DFT-PBEsol gives La3MgTa5O18 in P321 an atomic volume of 13.3 Å³/atom.
DFT-r2SCAN predicts that hexagonal As2TcZr6 in P-62m, no. 189 has an atomic volume of 19.9 Å³/atom.